Simulation summary

According to DFT-r2SCAN, Mg2Co4As3P (space group Amm2) (remark: doubtful) has a GH of 41.61 GPa, a Hill-averaged Young's modulus of 112.1 GPa, a highest Γ-point phonon frequency of the simulation cell of 394.9 1/cm, a ΔH_mix relative to MgCo2P2 (I4/mmm) and MgCo2As2 (I4/mmm) of 1.425 meV atom⁻¹, a ν_VRH of 0.348 and a vL (polycrystal) of 5.352 km/s.
At the GFN1-xTB (tight binding) level, rhombohedral In7P6As (space group R3m) shows a GH of 22.03 GPa, a Hill-averaged Young's modulus of 59.45 GPa, a stiffness matrix element C11 of 99.33 GPa, a stiffness matrix element C12 of 52.18 GPa, a stiffness matrix element C13 of 45.58 GPa and a stiffness matrix element C33 of 105.9 GPa.
According to PET-OMat-S (machine-learned potential), Cd6NiPtAu4 (space group I4/mmm) has a GH of 19.15 GPa, a Hill-averaged Young's modulus of 53.98 GPa, a highest Γ-point phonon frequency of the simulation cell of 157.0 1/cm, a ΔH_mix relative to Cd3PtAu2 (P4/mmm) and Cd3NiAu2 (P4/mmm) of -0.413 meV atom⁻¹, a ν_VRH of 0.409 and a vL (polycrystal) of 3.110 km/s.
At the CHGNet 0.3.0 (machine-learned potential) level, RuWO5 (space group Pmma) shows a GH of 37.91 GPa, a Hill-averaged Young's modulus of 104.5 GPa, a ν_VRH of 0.379, a vL (polycrystal) of 5.532 km/s, a polycrystalline shear wave velocity of 2.444 km/s and a Debye characteristic temperature from elastic data of 343.7 K.
According to MACE-MPA-0 (machine-learned potential), tetragonal Ba3EuTi4O10 (space group I4/mmm) has a GH of 58.17 GPa, a Hill-averaged Young's modulus of 149.5 GPa, a highest Γ-point phonon frequency of the simulation cell of 559.9 1/cm, a ΔH_mix relative to Ba2Ti2O5 (P4/mmm) and Eu2Ti2O5 (P4/mmm) of 26.30 meV atom⁻¹, a ν_VRH of 0.285 and a vL (polycrystal) of 5.810 km/s.
According to MACE-MPA-0 (machine-learned potential), hexagonal Mn4ZnN3 (space group P6_3/mmc) has a GH of 97.22 GPa, a Hill-averaged Young's modulus of 231.4 GPa, a stiffness matrix element C11 of 264.9 GPa, a stiffness matrix element C12 of 63.81 GPa, a stiffness matrix element C13 of 63.40 GPa and a stiffness matrix element C33 of 214.6 GPa.
At the MACE-MPA-0 (machine-learned potential) level, hexagonal NbV2 (space group P6_3/mmc) shows a GH of 68.70 GPa, a Hill-averaged Young's modulus of 183.3 GPa, a stiffness matrix element C11 of 288.2 GPa, a stiffness matrix element C12 of 140.6 GPa, a stiffness matrix element C13 of 135.2 GPa and a stiffness matrix element C33 of 263.6 GPa.
At the MACE-MPA-0 (machine-learned potential) level, monoclinic Na2IrO4 (space group C2/m) shows a GH of 17.67 GPa, a Hill-averaged Young's modulus of 48.47 GPa, a ν_VRH of 0.371, a vL (polycrystal) of 3.913 km/s, a polycrystalline shear wave velocity of 1.771 km/s and a Debye characteristic temperature from elastic data of 254.7 K.
According to PET-MAD-S 1.6 (machine-learned potential), tetragonal Sc2VAsO8 (space group I-4m2) has a GH of 63.49 GPa, a Hill-averaged Young's modulus of 167.6 GPa, a highest Γ-point phonon frequency of the simulation cell of 918.0 1/cm, a ΔH_mix relative to ScVO4 (I41/amd) and ScAsO4 (I41/amd) of -3.191 meV atom⁻¹, a ν_VRH of 0.320 and a vL (polycrystal) of 7.671 km/s.
At the PET-MAD-S 1.6 (machine-learned potential) level, orthorhombic InPd4Bi2Sb (space group Imm2) shows a GH of 18.13 GPa, a Hill-averaged Young's modulus of 51.05 GPa, a highest Γ-point phonon frequency of the simulation cell of 186.2 1/cm, a ΔH_mix relative to InPd4Sb3 (Imm2) and InPd4Bi3 (Imm2) of 3.383 meV atom⁻¹, a ν_VRH of 0.408 and a vL (polycrystal) of 3.341 km/s.
At the DFT-PBEsol level, monoclinic Ba5SnS6 (space group C2/m) shows a GH of 25.30 GPa, a Hill-averaged Young's modulus of 64.60 GPa, a ν_VRH of 0.277, a vL (polycrystal) of 4.251 km/s and a polycrystalline shear wave velocity of 2.362 km/s.
At the DFT-r2SCAN level, orthorhombic LiCuZnHfS4 (space group P222) shows a GH of 19.70 GPa, a Hill-averaged Young's modulus of 53.36 GPa, a highest Γ-point phonon frequency of the simulation cell of 384.9 1/cm, a ΔH_mix relative to Cu2ZnHfS4 (P-42m) and Li2ZnHfS4 (P-42m) of 4.923 meV atom⁻¹, a ν_VRH of 0.354 and a vL (polycrystal) of 4.407 km/s.
At the MACE-MPA-0 (machine-learned potential) level, orthorhombic TaW5Mo (space group Fmm2) shows a GH of 132.4 GPa, a Hill-averaged Young's modulus of 351.9 GPa, a ν_VRH of 0.329, a vL (polycrystal) of 5.466 km/s, a polycrystalline shear wave velocity of 2.757 km/s and a Debye characteristic temperature from elastic data of 363.0 K.
At the PET-OMat-S (machine-learned potential) level, tetragonal Mn4Al3GaGe4 (space group I4mm) shows a GH of 57.13 GPa, a Hill-averaged Young's modulus of 147.4 GPa, a highest Γ-point phonon frequency of the simulation cell of 328.8 1/cm, a ΔH_mix relative to MnGaGe (P4/nmm) and MnAlGe (P4/nmm) of 1.307 meV atom⁻¹, a ν_VRH of 0.290 and a vL (polycrystal) of 5.620 km/s.
According to Stillinger-Weber (force field), orthorhombic CdHgZn3Se5 (space group Imm2) has a GH of 26.11 GPa, a Hill-averaged Young's modulus of 68.40 GPa, a ν_VRH of 0.310, a vL (polycrystal) of 3.950 km/s, a polycrystalline shear wave velocity of 2.074 km/s and a Debye characteristic temperature from elastic data of 237.0 K.
According to MACE-MPA-0 (machine-learned potential), Zr4NiGa (space group I422) has a GH of 31.98 GPa, a Hill-averaged Young's modulus of 86.82 GPa, a stiffness matrix element C11 of 139.2 GPa, a stiffness matrix element C12 of 97.73 GPa, a stiffness matrix element C13 of 77.00 GPa and a stiffness matrix element C33 of 133.9 GPa.